1. W at the fcc Rh Σ9 (221)[1$\bar{1}$0] symmetric tilt GB, substituting for Rh 1.7 Å from the boundary plane, one solute atom per 0.87 nm²: r2SCAN (remark: this method missed its lab check) energy change on moving the solute from a substitutional site in bulk Rh to the segregation site 0.22 eV